Computed values

Hf3PdO [No. 63] by r2SCAN → density of states within about 0.2 eV of the Fermi energy 0.517 states/eV per atom
MnNi2Pd2Cu3 [P4mm] by r2SCAN → density of states within about 0.2 eV of the Fermi energy 0.690 states/eV per atom, DOS spin polarization near EF -34.99 %, largest on-site spin moment 3.709 μB